| Compound | Symmetry | System | Theory | Result |
|---|---|---|---|---|
| Al4CrCu8GeO14 | Cm | - | r²SCAN+U | shear modulus 62 GPa; modulus of elasticity in tension 166 GPa |
| barium tantalum gallium nitride BaTa3GaN | Cmcm | - | r²SCAN | volume per atom 21.3 Å³/atom |
| osmium niobium oxide OsNbO4 | Pca2_1 | - | r²SCAN | volume per atom 11.1 Å³/atom |
| ruthenium rhenium oxide RuReO4 | P2_1 | double counting: following, bands: r2scan, kelvin: 600 | r²SCAN+DMFT at 600 K, paramagnetic | paramagnetic DMFT band gap 0.0 eV; m*/m_band (DMFT) 1.02; DMFT-calculated electronic heat capacity coefficient per f.u. 6.6 mJ/(mol K²); max. long-lived local moment mz (DMFT, PM phase) 0.05 Bohr magnetons; maximum instantaneous local moment along a single axis (DMFT) 1.26 Bohr magnetons |